First-principles data

crystal & symmetry & case & method & remark & result \\
\hline
In$_3$AsP$_2$ & #99 & (110) surface, 5.6 Å thick film & DFT-PBEsol & doubtful: it includes the strain energy of another functional's geometry & surface energy 0.45 J/m2 \\
Ru3Rh2Al5 & C2/m & Sn substituting for Al (next to 4 Rh and 4 Ru), 20% Sn & DFT-PBEsol & - & density of states within about 0.4 eV of the Fermi level 0.294 states/eV per atom \\
TaC (tantalum carbide) & #186 & neutral carbon interstitial (C$_{\mathrm{i}}$), supercell size: 36 atoms & DFT-r2SCAN & - & density of states within about 0.4 eV of the Fermi level 0.349 states/eV per atom \\
ZnSn$_2$O$_3$ & #11 & - & PBE+D3 & - & mean electron mass 0.53 m_e \\